AlI on Al/Rh-terminated RhAl(110) with 7.9 preadsorbed P atoms/nm², 1.01 nm² cell by rev-vdW-DF2 (remark: this method missed its lab check on clean surfaces; the surface itself rearranges; the layer rearranges into a lower form than its reference; the search may have missed a lower arrangement of the layer) => adsorption energy ΔE_ads (exothermic negative) -2.34 eV, adsorption energy relative to that on the clean surface (positive = destabilized) 0.77 eV
CH3NC(CH3)NCH2 adsorbed on Co/Si-terminated CoSi2(110) by RPBE//rev-vdW-DF2 (remark: the same calculation in rev-vdW-DF2 missed its lab check) => adsorption energy ΔE_ads (exothermic negative) -2.04 eV, formation energy E_f with respect to gaseous CH4, NH3 and H2 4.75 eV
RuCp2 adsorbed on bare Rh(111), coverage 1.01 per nm², intact by rev-vdW-DF2 (remark: the same calculation in r2SCAN+rVV10 missed its lab check; partly dissociated, with a bond stretched by over 18%; at best metastable, as a reacted form is lower in r2SCAN+rVV10) => adsorbate binding energy Eb (more negative = stronger binding) -2.00 eV
Hf(CH3O)(MeCp)2(CH3) adsorbed on Si-terminated HfSi(210) (axes b < c < a) by r2SCAN+rVV10//rev-vdW-DF2 (remark: the same calculation in rev-vdW-DF2 missed its lab check) => adsorption energy ΔE_ads (exothermic negative) -2.08 eV, formation energy relative to Hf(s), CH4(g), H2O(g) and H2(g) 10.71 eV
Ti(NMe2)4 adsorbed on chlorinated rutile TiO2(110), with 2.6 terminal Cl and 2.6 bridging Cl per nm², coverage 0.87 per nm², intact by rev-vdW-DF2//r2SCAN+rVV10 (remark: not checked against measurements; its spin isn't that in which it was relaxed; the gap nearly closes, so it's sensitive to the cell and method; depends on the slab's thickness) => adsorbate binding energy Eb (more negative = stronger binding) -1.06 eV
SiHCl3 adsorbed on Si-terminated NiSi2(111) with 15.6 × 10¹⁴ atoms/cm² of predeposited Si, 1.15 nm² cell by optB88-vdW//rev-vdW-DF2 (remark: the same calculation in rev-vdW-DF2 missed its lab check on clean surfaces) => adsorption energy ΔE_ads (exothermic negative) -0.45 eV, adsorption energy relative to that on the clean surface (positive = destabilized) 0.05 eV
HBr adsorbed on bare WC(0001), ending in W, coverage 1.14 per nm², intact by RPBE (remark: the same calculation in r2SCAN+rVV10 missed its lab check; at best metastable, as a reacted form is lower in r2SCAN+rVV10) => adsorbate binding energy Eb (more negative = stronger binding) -0.03 eV
hexafluorobutadiene adsorbed on hydroxylated β-Ga2O3(010), with 5.8 terminal OH and 5.8 bridging OH per nm², coverage 0.73 per nm², intact by HSE06-D3//r2SCAN+rVV10 (remark: not checked against measurements) => adsorbate binding energy Eb (more negative = stronger binding) -0.50 eV
CoCp2 adsorbed on W(110), with half a layer of O in threefold hollows (2×1), coverage 0.88 per nm², intact by rev-vdW-DF2 (remark: not checked against measurements) => adsorbate binding energy Eb (more negative = stronger binding) -1.36 eV
NiCl2 on Ni/Si-terminated NiSi(111) in the presence of preadsorbed CH3 (5.2 × 10¹⁴ cm⁻²), 1.16 nm² cell by r2SCAN+rVV10//rev-vdW-DF2 (remark: the same calculation in rev-vdW-DF2 missed its lab check on clean surfaces; the layer rearranges into a higher form than its reference, and a lower one may exist; it may split as it lands) => adsorption energy ΔE_ads (exothermic negative) -3.11 eV, adsorption energy relative to that on the clean surface (positive = destabilized) 0.94 eV
Co(acac)2 adsorbed on Co/Si-terminated CoSi(100) precovered with 1.9 acac per nm², 1.56 nm² cell, acac: acetylacetonate by RPBE//rev-vdW-DF2 (remark: the same calculation in rev-vdW-DF2 missed its lab check on clean surfaces) => adsorption energy ΔE_ads (exothermic negative) 0.42 eV
AlHI2 adsorbed on Al-terminated NiAl(100) by r2SCAN+rVV10//rev-vdW-DF2 (remark: the same calculation in rev-vdW-DF2 missed its lab check) => adsorption energy ΔE_ads (exothermic negative) -3.08 eV, formation energy referenced to solid Al and gas-phase HI and H2 -4.53 eV
N2H4 on an initially clean (110) surface of InP, coverage 0.68 per nm², intact by HSE06-D3//r2SCAN+rVV10 (remark: the same calculation in r2SCAN+rVV10 missed its lab check) => adsorbate binding energy Eb (more negative = stronger binding) -1.36 eV
Si3H8 adsorbed on Si-terminated C54-TiSi2(111) precovered with 13.2 F per nm², 1.36 nm² cell by r2SCAN+rVV10//rev-vdW-DF2 (remark: the same calculation in rev-vdW-DF2 missed its lab check on clean surfaces; the surface itself rearranges; the layer rearranges into a lower form than its reference; it may split as it lands; the layer has a lower arrangement that the search missed; the search may have missed a lower arrangement of the layer; may include a further rebuilding of the surface; the layer is metastable) => adsorption energy ΔE_ads (exothermic negative) -0.43 eV
SiH4 adsorbed on Si-terminated tetragonal MoSi2(112) precovered with 3.6 (Cp) per nm², 1.65 nm² cell by RPBE//rev-vdW-DF2 (remark: the same calculation in rev-vdW-DF2 missed its lab check on clean surfaces; the search may have missed a lower arrangement of the layer) => adsorption energy ΔE_ads (exothermic negative) 0.18 eV
(CH3)3CNH2 adsorbate on Ir(111) precovered with acetylacetonate (acac) at an areal density of 3.1 nm⁻², 1.61 nm² cell, acac: acetylacetonate by optB88-vdW//rev-vdW-DF2 (remark: the same calculation in rev-vdW-DF2 missed its lab check on clean surfaces; the layer rearranges into a higher form than its reference, and a lower one may exist; the layer has a lower arrangement that the search missed; the search may have missed a lower arrangement of the layer) => adsorption energy ΔE_ads (exothermic negative) -0.44 eV